Calculated properties

rhombohedral Br4RaSr [R-3m, no. 166], substitutional Y on the Sr site, site fraction 1/4 by GGA-PBEsol (remark: doubtful: the moment doesn't fit the electron count, so bands are partly filled on this k-mesh) -> net spin moment of the cell 0.794 μB, largest spin moment on one atom 0.470 μB
tetragonal MoO6W [P4mm, no. 99], substitutional vanadium on the W site, site fraction 1/4 by GGA-PBEsol (remark: doubtful) -> net spin moment of the cell 0.104 μB, largest spin moment on one atom 0.009 μB
tetragonal Br4CuGa [I-4, no. 82], neutral vacancy on the Ga sublattice, cell size N_atoms = 30 by r²SCAN -> net spin moment of the cell 3 μB, largest spin moment on one atom 0.334 μB
GaAl5As6 [P-4m2], Ge substituting for Ga, 1 in 4 by TASK (remark: doubtful) -> net spin moment of the cell 0.126 μB, largest spin moment on one atom 0.023 μB
rhombohedral Al3GaMg2O8 [R3m, no. 160], substitutional P on the O site (next to 3 Al and 1 Mg), site fraction 1/32 by GGA-PBEsol -> net spin moment of the cell 1 μB, largest spin moment on one atom 0.411 μB
ilmenite-type MgO3Ti, substitutional C on the O site, site fraction 1/24 by r²SCAN -> net spin moment of the cell 2 μB, largest spin moment on one atom 1.074 μB
K2NiF4-type Ca2O4Si [I4/mmm, no. 139], substitutional vanadium on the Si site, site fraction 1/9 by r²SCAN -> net spin moment of the cell 1 μB, largest spin moment on one atom 0.827 μB
S5Se5Sn4Ti, substitutional P on the S site (site 1 of 5) in a sheet, site fraction 1/10 by GGA-PBEsol (remark: doubtful: it relaxed to a cell whose proportions differ from the given one's by over 8%) -> net spin moment of the cell 0.333 μB, largest spin moment on one atom 0.075 μB